Calculated properties

Crystal & Symmetry & Functional & Volume [Å³ per atom] \\
\hline
Th$_2$RbCs$_3$Te$_6$ & C2/m & r2SCAN+rVV10 & 44.2 \\